First-principles data

formula	symmetry	case	method	remark	result
unpassivated a-InGaZnO4 surface	-	reaction NH3 → NH2* + H* (dissociative adsorption), computational cell spanning 1.16 nm^2	rev-vdW-DF2//r2SCAN+rVV10	r2SCAN+rVV10 missed its lab check on barriers; one patch of a glass that a learned potential made	activation energy from the adsorbed state 0.86 eV; ΔE_TS (vs. separated reactants) -0.65 eV; reverse barrier height 0.57 eV
CdI2-type hafnium(IV) sulfide	-	germanium substituting for sulfur (GeS)	hybrid DFT (HSE06)	not converged with the cell's size	ε(+4/0) − E_v 1.23 eV; E_c − ε(+4/0) 0.60 eV
second transition state in the aqueous cleavage of the Si-H bond of SiH(SiH3)2-H (a cluster model of silicon) by HF2⁻	-	6 further explicit waters, etchant at 1 mol/L, associative path; at this point: Si-H breaks and H transfer	ωB97M-V/SMD//B3LYP-D4	-	Wiberg bond index of the Si–H bond to the leaving group 0.28; IAO charge on the central Si atom 0.57 e; intrinsic atomic orbital (IAO) charge of the departing hydrogen -0.26 e
gaseous GeFCl⁺	-	doublet, cation of: chlorofluorogermylene	ωB97X-D3(BJ)	-	distance between Ge and F 1.684 angstrom; distance between Ge and Cl 2.067 angstrom; ∠Cl–Ge–F 118 degrees
SiO2 (silicon(IV) oxide)	P3121, no. 152	α-quartz form, balanced biaxial tensile strain parallel to (10-10), with Poisson relaxation along the normal	HSE06 on r2SCAN geometries	on a coarse k-mesh that may miss the band edges	E_g at the highest stress reached with r2SCAN 3.64 eV
GaN(0001) with 75% of the surface Ga atoms terminated by OH and 25% by H2O	-	etch step *Ga + *OH + HCl(g) → *Ga-Cl + H2O(g) (HCl turning OH into H2O), in-plane supercell area: 1.05 nm2	rev-vdW-DF2//r2SCAN+rVV10	not checked against measurements; a higher saddle may lie on the way; other bonds change too; the polar slab has an unscreened field; the saddle covers only a later part of the step; the saddle covers only part of the step; the saddle may be that of another motion; the surface is metastable, as it has a lower form	reverse activation energy from the adsorbed products 0.09 eV
the reaction SiH4* → SiH3* + H* on Mo(110) precovered with 2.9 (CH3)3CN per nm²	-	1.75 nm² cell	optB88-vdW//rev-vdW-DF2	the same calculation in rev-vdW-DF2 missed its lab check on clean surfaces' barriers; an adsorbed state may be short-lived	activation energy of the reverse reaction from the separately adsorbed products 0.60 eV
the gas-phase ion-pair formation e⁻ + AlMe3(SMe2) → AlMe2(SMe2)⁺ + CH3⁻ + e⁻	-	-	PBE0-D3(BJ)//ωB97X-D3(BJ)	not checked against measurements	minimum energy thermochemically required for the reaction at 0 K 8.46 eV
gas-phase ion-pair dissociation e⁻ + ZrCl3Br → ZrCl2Br⁺ + Cl⁻ + e⁻	-	-	PBE0-D3(BJ)//ωB97X-D3(BJ)	not checked against measurements	minimum energy thermochemically required for the reaction at 0 K 9.08 eV
amorphous In-Ga-Zn-O (In:Ga:Zn = 2:1:2)	-	Zn atom (bonded to 4 O; 3.35 Å from the defect) at an O vacancy (charge 0; the missing O was bonded to 1 In, 1 Ga and 1 Zn; nearest metals Ga at 1.5 Å, Zn at 1.6 Å, In at 2.2 Å, Zn at 3.3 Å and Zn at 3.4 Å)	HSE06 on r2SCAN geometries	such values missed their lab check; a learned potential made the glass	nuclear quadrupole coupling constant C_Q of ⁶⁷Zn -43.1 MHz
scission of chemisorbed CH3NCCH2 into adsorbed CH3N and adsorbed CH2C on CsCl-type RuSi(110) with Ru/Si termination	-	-	RPBE//rev-vdW-DF2	not checked against measurements	reaction energy at infinite separation of the adsorbed species -0.38 eV
amorphous In-Ga-Zn-O (In:Ga:Zn = 3:1:2)	-	O atom (bonded to 2 In and 1 Ga; 3.57 Å from the defect) at interstitial H (charge -1; as H on metal; nearest metals In at 1.7 Å, In at 3.1 Å, In at 3.3 Å, Ga at 3.6 Å and Zn at 3.7 Å)	LAK on r2SCAN geometries	such values missed their lab check; a learned potential made the glass; usually not the lowest form at this charge	¹⁷O quadrupolar coupling constant C_Q 5.64 MHz
nitrogen substituting for oxygen in amorphous indium gallium zinc oxide (In:Ga:Zn = 5:1:3)	-	charge -1, as a nitride ion, with N bonded to Ga at 1.85 Å, Zn at 1.89 Å, Zn at 2.05 Å, In at 2.16 Å	DFT (r2SCAN)	a learned potential made the glass	harmonic frequency of the defect's highest localized mode with the host clamped 731 cm^-1; AIM charge q(N) of that atom -1.58 e
Fe(C2H7NO)(H2O)5³⁺ (aq)	-	octahedral, sextet, ligand bound by 1 alcohol O, protonated at amine N; ligand, in any protonation state: ethanolamine	B3LYP-D4/C-PCM with 12 explicit outer waters	-	mean bond length from Fe to the ligand's alcohol O 1.864 Å; average iron–water bond length 2.095 angstrom; number of hydrogen bonds donated to outer-sphere water molecules 10; n_HB accepted from outer-shell waters 1
transition state for formation of Al(SiH3)(CH3)Cl and CH4 from Al(CH3)2Cl and SiH4 by homogeneous vapor-phase silylation	-	on the singlet potential energy surface	ωB97X-D3(BJ)	-	r_Al–C (breaking bond) 2.09 angstrom; Mayer bond order of the scissile aluminum–carbon bond 0.68; r_H–Si (breaking bond) 1.90 angstrom; Mayer bond order of the scissile hydrogen–silicon bond 0.37; forming Al–Si bond length 2.60 angstrom; Mayer bond index for the forming Al-Si bond 0.47
SiH2Cl2 adsorbed on TiN(111) with O occupying all sites of the next N layer	-	undissociated, 1.08 molecules/nm²	r2SCAN+rVV10	not checked against measurements; an idealized termination	ΔE_ads (negative means binding) -0.36 eV
isolated Cu⁰–Os⁰ atom pair	-	lowest electronic state found, head-on collision, vs. center-of-mass energy	scalar-relativistic LDA	not checked against measurements; lacks spin-orbit coupling, which matters here	apsis of the collision at 1 eV 1.749 angstrom; apsis of the collision at 3 eV 1.674 angstrom; apsis of the collision at 10 eV 1.519 angstrom; apsis of the collision at 30 eV 1.317 angstrom; apsis of the collision at 100 eV 1.079 angstrom
rutile TiO2 with 5 Sn for Ti in 8 formula units	-	one quasi-random cell, stress-free, space group Imm2, the ideal rutile cell's axes a ≤ b	DFT-PBEsol	not checked against measurements; undoped rutile TiO2 comes out much too soft; includes local shifts around the defects	mean polar displacement Δ_Ti along a 0.079 angstrom; average polar displacement of Ti along b 0.079 angstrom; site-averaged Ti polar displacement δ_c 0.000 angstrom; ionic polarisation (point-charge model, formal valences) 7.7 μC cm⁻²
the gas-phase reaction BEt3 + H2S → BEt2(SH) + C2H6	-	-	PBE0-D3(BJ)	-	transition-state imaginary wavenumber (magnitude) 888 cm^-1; d_TS(S-H), breaking bond 1.592 angstrom; d_TS(B-C), breaking bond 1.751 angstrom; transition-state C-H bond length (bond being formed) 1.467 angstrom; transition-state B-S bond length (bond being formed) 2.116 angstrom
monoclinic HfO2, space group P21/c, with Ba on 6.25% and Mo on 6.25% of cation sites	-	fully relaxed, single Hf28Ba2Mo2O64 SQS	hybrid DFT (HSE06)	not checked against measurements	pseudocubic short-axis length 5.150 angstrom; intermediate edge length of the pseudocubic cell 5.196 angstrom; largest of the three pseudocubic cell lengths 5.442 angstrom
wurtzite Ga0.75Sc0.25N with B on 12.5% of the cation sites	-	stress-free, one quasi-random Ga30Sc12B6N48 cell, uniform polarization reversal through the layered hexagonal structure	DFT (r2SCAN)	not checked against measurements	activation barrier for ferroelectric switching 257.2 meV per formula unit; energy of the switched state relative to the initial state, with the dopant sites unchanged 5.9 meV per formula unit
the product complex of the gas-phase protolysis Rh(CH2CHCHCH2)Cp + N2H4 → Rh(CH2CHCHCH2)(NH2NH) + CpH	-	singlet	PBE0-D3(BJ)//ωB97X-D3(BJ)	not checked against measurements	relative enthalpy ΔH at 298 K (isolated reactants taken as zero) 87.0 kJ mol⁻¹
monoclinic hafnium dioxide	P21/c, no. 14	silicon substituting for hafnium next to an oxygen vacancy (SiHf–VO), charge -1, spin 1/2, on the O site with 3 Hf at a mean 2.08 Å, about C1 symmetry, nucleus: Si with 2 O at 1.70 to 1.74 Å and 1 Hf at 2.75 Å, part of the defect and with the most spin	PBEsol on HSE06 geometries	-	net spin within the atom's Voronoi cell 0.479 electrons
gas-phase reaction Co(MeCp)(CO)2 + H2 → CoH(CO)2 + MeCpH	-	-	CCSD(T)//PBE0-D3(BJ)	not checked against measurements; the saddle lies below the separated products; a large T1 diagnostic; the products need a change of spin; oxidative addition wasn't searched	enthalpy of activation at 298 K (one step, relative to separated reactants) 193.0 kJ mol⁻¹